At the LDA level, Ruddlesden–Popper Sr₃V₂O₇ (remark: doubtful: the average over energy may be far from the value at the Fermi level itself, and can even change the other way) shows a N(E) within ~0.4 eV of EF of 0.301 states/eV per atom. According to r²SCAN, P-site As (As_{P}) (site 3 of 3) in Sr₂Cu₆P₅ [I4/mmm] (10% As) has a N(E) within ~0.4 eV of EF of 0.203 states/eV per atom. At the PBEsol level, Si-site As (As_{Si}) in FeB-type lanthanum monosilicide (1 in 16) shows a N(E) within ~0.4 eV of EF of 0.800 states/eV per atom. At the optB86b-vdW level, Y₄Ge₃ [I4̄3d] shows a N(E) within ~0.4 eV of EF of 0.444 states/eV per atom. At the LDA level, a neutral B interstitial in FeCoNi [Imm2] (27-atom cell) (remark: doubtful) shows a N(E) within ~0.4 eV of EF of 1.389 states/eV per atom, a spin polarization near the Fermi level of -7.01 % and a total spin moment ms of the cell of 33.23 μB. According to PBEsol, a neutral Ni vacancy in NiCo2S4 [I41/amd] (28-atom cell) has a N(E) within ~0.4 eV of EF of 0.566 states/eV per atom. According to PBEsol, W-site Ta (Ta_{W}) in NbW₂CN₂ [P6̄m2] (under -2.4% of biaxial strain in the (0001) plane (on the ordered crystal's own axes), 1 in 8) has a N(E) within ~0.4 eV of EF of 0.218 states/eV per atom. At the revTPSS level, N-site Cl (Cl_{N}) in titanium mononitride (TiN) (1 in 16) shows a N(E) within ~0.4 eV of EF of 0.392 states/eV per atom. According to PBEsol, S-site N (N_{S}) in zirconium carbosulfide MAX phase [P6₃/mmc] (12.5% N) (remark: doubtful: the average over energy may be far from the value at the Fermi level itself, and can even change the other way) has a N(E) within ~0.4 eV of EF of 0.209 states/eV per atom. According to PBE, Ag substituting for In (site 1 of 3) in Pt2In3Sn [R3m] (8.33% Ag) (remark: doubtful: the k-mesh, or the interpolation on it, may be too coarse) has a N(E) within ~0.4 eV of EF of 0.410 states/eV per atom. At the PBEsol level, Ti-site Na (Na_{Ti}) in titanium trialuminide (TiAl₃) [C2/m] (1 in 8) shows a N(E) within ~0.4 eV of EF of 0.355 states/eV per atom. According to LDA, Ta₃NbSe₈ [P6̄m2] has a N(E) within ~0.4 eV of EF of 0.551 states/eV per atom.